{"compound": "anatase-type TiO2 containing 2 interstitial H and 1 Ti-site Pb for every 16 formula units", "system": "most stable configuration found, fully relaxed cell, C2 symmetry", "method": "r2SCAN+rVV10", "remark": "not checked against measurements", "O contribution to the valence band maximum": 0.65, "Pb contribution to the valence band maximum": 0.27, "Ti contribution to the valence band maximum": 0.08, "Ti contribution to the conduction band minimum": 0.96}
{"compound": "the gas-phase dissociative electron attachment e⁻ + AsMe2(OiPr) → AsMe2 + OiPr⁻", "method": "CCSD(T)//ωB97X-D3(BJ)", "remark": "not checked against measurements", "thermochemical onset at 0 K [eV]": 1.41}
{"compound": "nickel monoaluminide (NiAl)", "space_group": "Pm-3m, No. 221", "system": "Ca diffusing by the vacancy mechanism, on the Al sublattice, in a pair with one Al vacancy", "method": "PBEsol on r2SCAN geometries", "remark": "not checked against measurements; activation energies built on it missed their lab check", "migration barrier in all three dimensions [eV]": 2.35, "highest saddle-point energy for solute jumps, relative to the most stable solute–vacancy pair [eV]": 2.35}
{"compound": "amorphous Al2O3 with 7.2 OH per nm²", "system": "surface O atom (bonded to 2 Al, and to Zr of the adsorbate; 0.7 Å below the adsorbate-free surface's top heavy atom) beside reacted Zr(NMe2)4 (turned into C8H25N4Zr (with H from the slab, on O)), coverage 0.45 per nm²", "method": "r2SCAN on r2SCAN+rVV10 geometries", "remark": "one small patch, and a learned potential made the glass; the surface is metastable, as it has a lower form; other products may be lower", "ground-state q_Bader(O) [e]": -1.56, "q_Bader(O) with the core hole (hole charge included) [e]": -0.90}
{"compound": "Mo(CH2CHCHCH2)2 + CH4 → MoH(CH2CHCHCH2)2(CH3) (gas phase, oxidative addition)", "method": "PBE0-D3(BJ)//ωB97X-D3(BJ)", "remark": "the same calculation in ωB97M-V missed its lab check on transition metals' reaction enthalpies", "enthalpy change of the reaction at 298 K [kJ mol⁻¹]": -13.7}
{"compound": "C2H4 adsorption on Si0.5Ge0.5(100), each dimer OH-terminated at Si and H-terminated at Ge, in an alternating (zigzag) arrangement along the row", "system": "adsorbed as the whole molecule, 0.82 per square nanometre", "method": "HSE06-D3//r2SCAN+rVV10", "remark": "not checked against measurements; one random arrangement of the alloy; at best metastable, as a reacted form is lower in r2SCAN+rVV10", "adsorption energy (negative if bound) [eV]": -0.37}
{"compound": "gallium mononitride (GaN)", "system": "defect pair of substitutional Sc on the Ga site and the N self-interstitial (Sc_Ga–N_i), spin-polarized, total moment 2 μB at charge state +1 and 1 μB at charge state 0", "method": "DD-r2SCAN + one-dimensional multiphonon theory with HSE06 coupling", "remark": "such values missed their lab check badly, and real capture can be far faster", "direct multiphonon hole capture cross-section at 300 K, charge state 0 [cm²]": 5.7e-16}
{"compound": "the gas-phase insertion ScBr3 + SiF2 → Sc(SiBrF2)Br2", "method": "collision-limit rate theory on CCSD(T)//ωB97X-D3(BJ)", "remark": "the same calculation in ωB97M-V missed its lab check on rates; no saddle was found, and the real rate may be far lower; a species has a lower isomer; one step's saddle wasn't found in DFT; may be far slower at low pressure; the bond is only partly broken in the product", "log10 of an upper limit on the rate constant (cm³ molecule⁻¹ s⁻¹) at 100 °C in the high-pressure limit": -9.5, "log10 of an upper limit on the rate constant (cm³ molecule⁻¹ s⁻¹) at 200 °C in the high-pressure limit": -9.5, "log10 of an upper limit on the rate constant (cm³ molecule⁻¹ s⁻¹) at 300 °C in the high-pressure limit": -9.4, "log10 of an upper limit on the rate constant (cm³ molecule⁻¹ s⁻¹) at 400 °C in the high-pressure limit": -9.4}